r2SCAN+rVV10 run on (Y, P) co-doped monoclinic HfO2 (P21/c) with 3.12% Y and 3.12% P on the cation sites, stress-free, Hf30YPO64 SQS supercell, one configuration (remark: not checked against measurements) finished: mean optical permittivity = 4.45
DFT-LDA run on N/H anion-codoped Pca21 ZrO2, N on 1.56% and H on 1.56% of the anion sublattice, fully relaxed Zr32O62NH supercell (remark: not checked against measurements) finished: mean optical permittivity = 5.58
hybrid DFT (HSE06) run on HfO2:Y (Pca2₁, Y on 12.5% of cation sites, 3.12% of O sites vacant for charge balance), dopants filling adjacent (010) cation planes in turn, fully relaxed Hf28Y4O62 supercell (remark: not checked against measurements) finished: mean optical permittivity = 4.29
DFT-LDA run on (Mg, W) co-doped monoclinic ZrO2 (P21/c) with 6.25% Mg and 6.25% W on the cation sites, stress-free, Zr28Mg2W2O64 SQS supercell, one configuration (remark: not checked against measurements) finished: mean optical permittivity = 5.37